Calculated properties

crystal, system, functional, remark, ⟨ICOHP⟩ of the O–Au bonds of an fcc-site O adatom bonded to 3 Au [eV], bond order (ICOBI) averaged over the bonds from added O in a face-centred cubic (fcc) hollow to its 3 Au neighbours
initially clean Au(111) after adsorption of 1.1 O atoms per nm², in-plane supercell area: 0.87 nm2, r2SCAN+rVV10, from a provisional projection, -2.21, 0.32